TiV2Mn in Immm / DFT-r2SCAN (remark: without LO-TO splitting) / ω_max(Γ) 303 cm^-1
Mg4Cu2Zn in R-3m / PET-OMAD-S (machine-learned potential) (remark: without LO-TO splitting) / ω_max(Γ) 276 cm^-1
Ba2AgO4 in I4/mmm / SevenNet-l3i5 (machine-learned potential) (remark: without LO-TO splitting) / ω_max(Γ) 483 cm^-1
KAg2SbSe4 in I-42m / PET-OMAD-S (machine-learned potential) (remark: without LO-TO splitting) / ω_max(Γ) 235 cm^-1
NaAcPb2S4 in I4/mmm / DFT-PBEsol (remark: without LO-TO splitting) / ω_max(Γ) 224 cm^-1
Y2ZnGa3 in P3m1 / PET-MAD-S 1.6 (machine-learned potential) (remark: without LO-TO splitting) / ω_max(Γ) 224 cm^-1
AuPS2 in Pm / PET-OMat-S+D3(BJ) (machine-learned potential) (remark: without LO-TO splitting) / ω_max(Γ) 544 cm^-1
IrTe5 in C2/m / PET-OMat-S (machine-learned potential) (remark: without LO-TO splitting) / ω_max(Γ) 156 cm^-1